Simulation summary

* rock-salt tin telluride (Fm3̄m), dilute-limit Ta incorporation: r²SCAN+rVV10 (remark: it replaces Sn) heat of solution at saturation 2.34 eV, change of volume -18.9 Å³ per solute atom, solute moment 1.7 μB
* Fe₂CoSe₄ (C2/m), dilute-limit Mo incorporation: DFT (r2SCAN) (remark: it replaces Fe) heat of solution at saturation 0.69 eV, change of volume 3.3 Å³ per solute atom, solute moment 0.3 μB
* ThAuSi (P-6m2), dilute As solute: DFT (r2SCAN) (remark: it replaces Si) heat of solution at saturation 0.60 eV, change of volume 1.8 Å³ per solute atom
* VTi₃N₄ (Pm3̄m), dilute-limit Co incorporation: DFT (r2SCAN) (remark: it replaces V) heat of solution at saturation 0.70 eV, change of volume -0.6 Å³ per solute atom, solute moment 2.0 μB